DFT results

amorphous InGaZnO4, Ga atom (bonded to 4 O; to 5 O without the defect; 3.53 Å from the defect) at an O vacancy holding two H (charge +2; as one H on metal and a hydroxyl; the missing O was bonded to 3 In and 1 Zn; nearest metals Zn at 1.7 Å, In at 2.2 Å, In at 2.3 Å, In at 2.5 Å and Zn at 3.0 Å) | HSE06 on r²SCAN geometries (remark: such values missed their lab check; a learned potential made the glass; the sign means little, as η is near 1) | ⁷¹Ga quadrupolar coupling constant C_Q -9.2 MHz